Li8Bi2PdO10(0 1 0) slab in C2/m, top layer Li8Bi2PdO10, then Li8Bi2PdO10 | r²SCAN | surface LUMO depth below the bulk conduction band minimum: 0.19 eV | scalar surface stress ½ Tr f (positive if tensile): 0.9 N/m
Be2Sn2AsP3 in C2, (001) surface, ending in half a plane of As over Sn | r²SCAN | surface LUMO depth below the bulk conduction band minimum: 0.36 eV | scalar surface stress ½ Tr f (positive if tensile): 1.9 N/m
SrBiO2Br(1 0 1) slab in Cmcm, top layer SrBiO2Br, then SrBiO2Br | r²SCAN | surface LUMO depth below the bulk conduction band minimum: 0.49 eV | scalar surface stress ½ Tr f (positive if tensile): 0.2 N/m
Mn5O8 in C2/m, (110) surface, ending in O over O and Mn | r2SCAN+U | surface LUMO depth below the bulk conduction band minimum: 0.35 eV | scalar surface stress ½ Tr f (positive if tensile): 1.7 N/m
YAgSe2(0 1 1) slab in P212121, top layer Ag, then Se | r²SCAN | surface LUMO depth below the bulk conduction band minimum: 0.18 eV | scalar surface stress ½ Tr f (positive if tensile): -0.3 N/m
CaLa2PtO6 in P21/c, (010) surface, ending in O over O and La | r²SCAN | surface LUMO depth below the bulk conduction band minimum: 1.76 eV | scalar surface stress ½ Tr f (positive if tensile): 0.3 N/m
MgZnZrO4 in Imma, (101) surface, ending in half a plane of Mg over Zn | r²SCAN | surface LUMO depth below the bulk conduction band minimum: 0.58 eV | scalar surface stress ½ Tr f (positive if tensile): -1.6 N/m
Na3Ca3AlP4 in P63mc, (10-10) surface, ending in Ca over 2 Na | r²SCAN | surface LUMO depth below the bulk conduction band minimum: 0.17 eV | scalar surface stress ½ Tr f (positive if tensile): 0.0 N/m
3R delafossite YCuO2(01-15) slab, top layer a half layer of Cu, then YO2 | r²SCAN | surface LUMO depth below the bulk conduction band minimum: 0.95 eV | scalar surface stress ½ Tr f (positive if tensile): 1.0 N/m
YAg3Te3(10-10) slab in R-3, top layer a half layer of YAg3Te3, then YAg3Te3 | r2SCAN+rVV10 | surface LUMO depth below the bulk conduction band minimum: 0.15 eV | scalar surface stress ½ Tr f (positive if tensile): -0.1 N/m
Ag2SO3(0 1 0) slab in P21/c, top layer Ag, then Ag and O | r²SCAN | surface LUMO depth below the bulk conduction band minimum: 0.16 eV | scalar surface stress ½ Tr f (positive if tensile): -0.8 N/m
tetragonal scheelite BiVO4(1 1 2) slab, top layer O, then O | r²SCAN | surface LUMO depth below the bulk conduction band minimum: 0.14 eV | scalar surface stress ½ Tr f (positive if tensile): 0.1 N/m
NiGaCr4S8 in F-43m, (110) surface, ending in S (out of CrS2) over CrS (out of CrS2), NiGaCr2S4 and CrS2 | r²SCAN | surface LUMO depth below the bulk conduction band minimum: 0.16 eV | scalar surface stress ½ Tr f (positive if tensile): -0.1 N/m
BiMg2O2(PO4) in Cmcm, (0 1 0) facet, top layer a half layer of O, then BiMg2 | r²SCAN | surface LUMO depth below the bulk conduction band minimum: 2.36 eV | scalar surface stress ½ Tr f (positive if tensile): 0.0 N/m
BaNdInO4(0 0 1) slab in P21/c, top layer O, then In | r²SCAN (remark: 4f levels left out) | surface LUMO depth below the bulk conduction band minimum: 0.38 eV | scalar surface stress ½ Tr f (positive if tensile): 0.1 N/m
BeS(11-20) slab in P63mc, top layer BeS, then BeS | r²SCAN | surface LUMO depth below the bulk conduction band minimum: 0.34 eV | scalar surface stress ½ Tr f (positive if tensile): 0.3 N/m
C13H14Cl2N2Pb(0 1 1) slab in P21/m, top layer Cl, then PbH, H, C, CH, H, NCl, C2N and CH | r2SCAN+rVV10 | surface LUMO depth below the bulk conduction band minimum: 0.11 eV | scalar surface stress ½ Tr f (positive if tensile): 0.1 N/m
hexagonal antiperovskite Ba3SbN(11-20) slab in P63/mmc, top layer Ba, then BaSbN | r2SCAN+rVV10 | surface LUMO depth below the bulk conduction band minimum: 0.77 eV | scalar surface stress ½ Tr f (positive if tensile): -0.1 N/m
hexagonal GaP(11-20) slab, top layer GaP, then GaP | r²SCAN | surface LUMO depth below the bulk conduction band minimum: 0.18 eV | scalar surface stress ½ Tr f (positive if tensile): 0.3 N/m
Na2Pd3O4(0 1 3) slab in Immm, top layer NaO, then Pd | r²SCAN | surface LUMO depth below the bulk conduction band minimum: 0.46 eV | scalar surface stress ½ Tr f (positive if tensile): 0.8 N/m
CdSbS2Br in C2/m, (100) surface, ending in Sb over S | r²SCAN | surface LUMO depth below the bulk conduction band minimum: 0.80 eV | scalar surface stress ½ Tr f (positive if tensile): -0.1 N/m
FeVMoO7 in P-1, (100) surface, ending in O over O and Fe | r2SCAN+U | surface LUMO depth below the bulk conduction band minimum: 0.10 eV | scalar surface stress ½ Tr f (positive if tensile): 0.9 N/m
BiNbO4(0 0 1) slab in P-1, top layer O, then Bi | r²SCAN | surface LUMO depth below the bulk conduction band minimum: 0.14 eV | scalar surface stress ½ Tr f (positive if tensile): 0.7 N/m
ZnPdPt2O6 in Cmmm, (110) surface, ending in half a plane of ZnPt over 2 O | r²SCAN | surface LUMO depth below the bulk conduction band minimum: 0.87 eV | scalar surface stress ½ Tr f (positive if tensile): -1.7 N/m